Calculated properties

| Compound | Functional | Remark | Result | measured |
|---|---|---|---|---|
| MoN on Ge(111) | r2SCAN with HSE06 band edges | this method failed a lab check: a barrier's change between two nitrides or other such compounds on Si or Ge | n-SBH 0.752 eV; p-SBH -0.0995 eV | - |
| Mo on GaAs(001) | r2SCAN with HSE06 band edges | this method failed a lab check: a barrier's change between two contacts on one III–V crystal; this method failed a lab check: a barrier's change between two nitrides or other such compounds on Si or Ge | n-SBH 0.719 eV; p-SBH 0.507 eV | Mo on GaAs: Schottky barrier for electrons = 0.9 eV (300 K, n-type), Schottky barrier for holes = 0.575 eV (p++ heavily doped) |
| Ti5Ge3 on CdS(0001) | r2SCAN with HSE06 band edges | this method failed a lab check: a barrier's change between two contacts on one III–V crystal; this method failed a lab check: a barrier's change between two nitrides or other such compounds on Si or Ge | n-SBH -0.455 eV; p-SBH 2.62 eV | - |
| Pd(111)/In4Sn3O12(001) stack | r2SCAN+rVV10 with HSE06 band edges | this method failed a lab check: a barrier's change between two metals on one substrate | n-SBH 0.302 eV; p-SBH 2.48 eV | - |
| film of amorphous Mg2Y2O5 on GaN | r2SCAN with hybrid band edges | a learned potential made the glass; this method failed a lab check: barrier for electrons | conduction band lineup (Mg2Y2O5 measured from GaN) 1.23 eV | - |
| Pm-3m MgAg(100) on Pmc21 AlGaN2(010) [wurtzite (10-10)] | r2SCAN+rVV10 with HSE06 band edges | this method failed a lab check: a barrier's change between two metals on one substrate | n-SBH 1.77 eV; p-SBH 2.62 eV | - |
| ScSi on InP(001) | r2SCAN with HSE06 band edges | this method failed a lab check: a barrier's change between two contacts on one III–V crystal; this method failed a lab check: a barrier's change between two nitrides or other such compounds on Si or Ge | n-SBH 0.202 eV; p-SBH 1.13 eV | - |
| Ti3SiC2 on BeTe(110) | r2SCAN with HSE06 band edges | this method failed a lab check: a barrier's change between two contacts on one III–V crystal; this method failed a lab check: a barrier's change between two nitrides or other such compounds on Si or Ge | n-SBH 1.70 eV; p-SBH 0.705 eV | - |